Computed values

Compound, Symmetry, System, Functional, V/N [Å³/atom]
orthorhombic NbPd6Cu, Cmmm, ordered Cmmm structure, DFT (PBEsol), 14